DFT results

compound, symmetry, system, measured, functional, remark, result
ordered Zr0.5Ti0.5Si, #26, -, -, hybrid DFT (HSE06), -, calculated bandgap 0.0 eV
Y3PdAl3Ge2, P-62m, -, -, DFT-LDA, -, E_form -0.9 eV/atom
BeCdSe2, #26, -, -, DFT (r2SCAN), -, E_form -0.8 eV/atom
Ta3Nb3CN2, P3m1, -, -, DFT (r2SCAN), -, lattice parameter a 3.113 angstrom; cell parameter along the c axis 14.65 angstrom; mass density 11.64 g/cm^3; mean nearest-neighbour (NN) spacing 2.175 angstrom
TaMo3Se7Te, #156, under an applied pressure of 4.5 GPa, -, r2SCAN+D3(BJ), -, lattice parameter a 3.319 angstrom; cell parameter along the c axis 24.95 angstrom; mass density 8.017 g/cm^3; mean nearest-neighbour (NN) spacing 2.539 angstrom
CsKTe, #216, -, -, DFT (r2SCAN), doubtful, direction-averaged hole mass mh (harmonic mean) 2.275 mₑ
Mg3TlN, Pm-3m, -, -, DFT (PBEsol), -, "near-Fermi-level density of states (DOS, window half-width ≈ 0.2 eV) 0.291 states/eV per atom; shear modulus (VRH average) 45.31 GPa; modulus of elasticity (Hill average) 112.9 GPa; elastic modulus C11 115.7 GPa; elastic modulus C12 53.48 GPa; elastic modulus C44 58.33 GPa"
BaAg2SiSe4, #121, (001) in-plane biaxial strain of +1%, "unstrained BaAg2SiSe4 (tetragonal, I-42m): band gap = 1.83 eV", DFT (r2SCAN), -, calculated bandgap 0.6 eV